Simulation summary

| Crystal | Method | Excess volume [Å] | Specific resistance [fΩ m²] |
|---|---|---|---|
| Cu Σ13(320) GB + C_i (site 1) + O_i (site 3) + C_Cu (loose site) | DFT (r2SCAN) | 1.54 | 1.804 |
| Σ11(113) CSL boundary in Cu with C occupying interstice 1 in a 3-fold enlarged cell | DFT (r2SCAN) | 0.234 | 0.4452 |